With HSE06 (partly with r²SCAN force constants) + T-matrix and Boltzmann transport, we obtain for a substitutional vanadium impurity at the Al site in α-Al2O3 in #167 (charge state -1, 3 unpaired electrons, free-carrier scattering neglected, defect concentration 1 × 10²⁰ cm⁻³) (remark: the same calculation in r2SCAN missed its lab check on dopants that give free carriers; the defect's scattering is probably a little low; leaves out scattering by the defect's spin or reorientation) a mean phonon-defect scattering rate from the force-constant change alone (2 THz) of 0.17 ns⁻¹, a mean phonon-defect scattering rate from the force-constant change alone (3 THz) of 0.89 ns⁻¹, a mean phonon-defect scattering rate from the force-constant change alone (4 THz) of 3.0 ns⁻¹, a mean phonon-defect scattering rate from the force-constant change alone (6 THz) of 19 ns⁻¹, a mean phonon-defect scattering rate from the force-constant change alone (8 THz) of 43 ns⁻¹ and a mean phonon-defect scattering rate from the force-constant change alone (12 THz) of 93 ns⁻¹.
With DFT (r2SCAN), we obtain for the 9 non-hydroxyl O atoms (those within 4 Å of the defect) at interstitial H (charge -1; as a hydroxyl; nearest metals Zn at 2.5 Å, Ga at 2.6 Å, In at 2.7 Å, Zn at 2.8 Å and Ga at 3.0 Å) in amorphous InGaZnO4 of low density (5.53 g/cm³) (remark: not checked against measurements; a learned potential made the glass; the structure isn't a minimum in HSE06; metals trap two of the electrons, and in HSE06 such forms are almost never as stable as charge +1; includes a lasting rearrangement of the glass; without the cell's charged background, about 0.2 eV higher per unit of positive charge) a mean initial-state O 1s binding-energy shift (relative to the same atoms without the defect) of 0.09 eV.
With DFT (LDA), we obtain for La-doped, O-deficient tetragonal ZrO2 (P42/nmc) with La on 6.25% of cation sites and compensating vacancies on 1.56% of O sites (polar-phase (111) in-plane lattice, ε∥ = -1%, this phase in its lowest-energy epitaxial orientation, single quasirandom Zr30La2O63 supercell) (remark: not checked against measurements) a calculated band gap (counting any defect levels) of 3.83 eV.
With scalar-relativistic CCSD(T), we obtain for the Ca + Zr system (two neutral atoms in free space) (lowest-lying state found, unrestricted orbitals) (remark: unlike r2SCAN's) a net number of unpaired spins (0.8 Å apart) of 0.00, a net number of unpaired spins (1 Å apart) of 2, a net number of unpaired spins (1.8 Å apart) of 0.00 and a net number of unpaired spins (2 Å apart) of 0.00.
With DFT (r2SCAN), we obtain for an As(O) center in monoclinic Ga2O3 (O site with Ga coordination number 3 and average bond distance 1.91 Å, supercell moment 1 μB for charge 0, 0 μB for charge -1) (remark: one charge is never the lowest (negative U); the host also self-traps holes; such energies were too low in their lab check) a vertical emission energy if radiative (hole capture at charge -1) of 1.16 eV.
With rev-vdW-DF2, we obtain for Co(0001) with adsorbed Mo(CO)6 and no other surface species or termination layer (molecular adsorbate, areal density 1.19 nm⁻²) (remark: the same calculation in r2SCAN+rVV10 missed its lab check; at best metastable, as a reacted form is lower in r2SCAN+rVV10) an adsorption energy (negative if bound) of -2.43 eV.
Calculations on the reaction NH3* + O* → NH2* + OH* on Ni/Si-terminated NiSi(010) (axes b < a < c) with harmonic transition-state theory on RPBE//rev-vdW-DF2 yield a log10 of the forward rate constant in s⁻¹ (200 °C, per site at unit coverages) of 7.4, a log10 of the forward rate constant in s⁻¹ (300 °C, per site at unit coverages) of 8.2, a log10 of the forward rate constant in s⁻¹ (400 °C, per site at unit coverages) of 8.8 and a log10 of the backward rate constant in s⁻¹ (300 °C, per site at unit coverages) of 9.2.
Calculations on a PKA on the S sublattice of MoS2 (2H stacking, CN = 3 (Mo), N = 150 atoms, T = 0 K, lattice from r2SCAN+rVV10, recoil tilted ~3° from [000-1], 128° from the vector to a bonded atom, impact parameter b = 0.2 Å for the Mo 4.7 Å downrange, E_PKA = 8.29 eV, single run) with HSE06 on r²SCAN geometries (remark: not checked against measurements) yield a potential energy over the perfect crystal's (at the trajectory's highest frame) of 7.68 eV.
With vdW-DF2, we obtain for ClF3 on the TiN(111) surface with a full monolayer of O substituting for the next N layer (coverage 1.08 per nm², reacted: split into FCl (unbound) and 2 × F (on Ti), 2 Cl-F bonds opened) (remark: not checked against measurements; an idealized termination; other products may be lower) a reactive adsorption energy from the gas (negative if exothermic) of -8.27 eV.
Calculations on the reaction CHCHCHC* → CHCHC* + CH* on Ru/Si-terminated CsCl-type RuSi(110) with rev-vdW-DF2 (remark: this method missed its lab check) yield an activation barrier from the adsorbed reactant of 1.54 eV.
With hybrid DFT (HSE06), we obtain for wurtzite AlN with In on 50% of the cation sites (stress-free, one quasi-random Al24In24N48 cell, single domain) (remark: not checked against measurements) an elastic constant C11 of 300 GPa, an elastic constant C12 of 125 GPa, an elastic constant C13 of 102 GPa, an elastic constant C33 of 305 GPa and an elastic constant C44 of 80 GPa.
Calculations on a Ga atom (bonded to 5 O; 3.70 Å from the defect) at interstitial H (charge -1; as H on metal; nearest metals Zn at 1.6 Å, Zn at 1.7 Å, Zn at 2.4 Å, Zn at 2.8 Å and Ga at 3.5 Å) in amorphous gallium-zinc oxide (2:1 Ga:Zn) with DFT (r2SCAN) (remark: not checked against measurements; a learned potential made the glass; usually not the lowest form at this charge; includes a lasting rearrangement of the glass; without the cell's charged background, about 0.2 eV higher per unit of positive charge; with the core hole its sign may differ) yield an initial-state Ga 1s binding-energy shift (relative to its element's mean in the defect-free film) of -0.75 eV and an initial-state Ga 1s binding-energy shift (relative to the same atom without the defect) of -0.09 eV.